Simulation summary

W solute at the Σ7(321)[-111] STGB of fcc Cu, substituting on the most open Cu site, one solute atom per 0.96 nm²; r2SCAN (remark: this method missed its lab check); segregation energy from a substitutional site in bulk Cu (negative if bound): -0.53 eV